KAg3HfSe4 [P-43m] / DFT-HSE06 (remark: doubtful: it includes the strain energy of another functional's geometry) / ΔE_f: -0.9 eV atom⁻¹